First-principles data

Formula  System  Method  Remark  Result
bare Ag(111)  Zn atom (in C2H5Zn; bonded to C, and to 3 Ag of the surface) of the adsorbed product of the step ZnEt2 → ZnEt* + Et*, coverage 0.87 per nm²  r²SCAN ΔSCF on r²SCAN+rVV10 geometries  not checked against measurements; the product may have lower forms  work-function-corrected Zn 2p3/2 core-level shift relative to Zn bonded to 2 C in gaseous ZnEt2 (adsorbate-free surface Φ added) -2.51 eV; initial-state part of the Zn 2p3/2 shift (relative to Zn bonded to 2 C in gaseous ZnEt2, after adding the adsorbate-free surface's work function) 0.44 eV; final-state (screening) part of the Zn 2p3/2 shift (relative to Zn bonded to 2 C in gaseous ZnEt2, after adding the adsorbate-free surface's work function) -2.95 eV
hydroxyl-covered wurtzite-type ZnO(0001) bearing 5.6 bridge-bonded OH groups per square nanometer  surface Zn atom (bonded to 3 O, and to N of the adsorbate; 1.1 Å below the adsorbate-free surface's top heavy atom) beside the adsorbed product of the step O-H* + In(NMe2)3 → O-In(NMe2)2* + HNMe2, coverage 0.92 per nm²  r²SCAN ΔSCF on r²SCAN+rVV10 geometries  its lab check passed, but had no case like this; the slab has an unscreened polarization field; the slab's own field lowers the top's lines by roughly 0.2 eV against the substrate's; the product may have lower forms; less sure, as electrons probably drifted into a level that the hole pulls down  Zn 2p3/2 core-level shift with respect to the substrate line 0.18 eV